Calculated properties

compound	space group	method	lowest q = 0 optical phonon frequency ν_opt (minus sign if imaginary) [cm-1]
TaMo3	Pm-3n, No. 223	DFT (PBEsol)	97.65
SnSiO4	Cmmm, No. 65	PW91	143.2